Calculated properties

HfZrO4 [Pc], C on O's site next to interstitial H, on the O site with 1 Hf + 2 Zr neighbours at a mean 2.11 Å, net spin 0 μB at charge +1 and 1 μB at charge 0
functional: DD-r2SCAN + one-dimensional multiphonon theory with HSE06 coupling
remark: a lower electronic state was found; one charge is never the lowest (negative U); one vibration describes it poorly; from an extrapolated curve; near or past the s-wave limit, so it only shows fast capture; such values missed their lab check badly, and real capture can be far faster
direct nonradiative multiphonon electron capture cross section at T = 300 K, initial charge state +1: 4.5e-13 cm²